C-type scandium(III) oxide, cerium-for-scandium substitution, Wyckoff 8a site, 6-fold coordinated by O, mean neighbour distance 2.12 Å / r2SCAN meta-GGA / number of unpaired electrons (q = +1): 0.0 / number of unpaired electrons (q = 0): 1 / local magnetic moment on the Ce atom in charge state 0, within its PAW sphere: 0.91 μB
amorphous InGaZnO_x (In/Ga/Zn molar ratio 2/1/3), Zn atom (bonded to 3 O at 1.89 to 1.93 Å), quenched, defect-free, sample ID 7 / HSE06 on r2SCAN geometries (remark: such values missed their lab check; a learned potential made the glass) / ⁶⁷Zn quadrupole coupling constant (C_Q): 52.5 MHz